Computed values

The (11-20) surface of V4AuC2S [P-6m2] (7.5 Å film) was studied in HSE06, where its electronic DOS in a window of about ±0.2 eV centered on the Fermi energy equals 0.349 states/eV per atom.

A nanosheet of HfSHBr [#160] (1L) was studied in HSE06+D3, where its calculated band gap equals 3.34 eV.

Within r²SCAN, the (001) surface of ScZr2Bi [Cmcm] (4.3 Å film) is found to have a mean nearest-neighbor separation of 2.933 Å, an extent of the slab's atomic coordinates along the surface normal of 2.819 Å and a minimum nearest-neighbour distance of 2.911 Å.

TaV3Pd4 [I4mm] was studied in PET-OMat-S (machine-learned potential), where its ΔEf equals -0.22 eV atom⁻¹.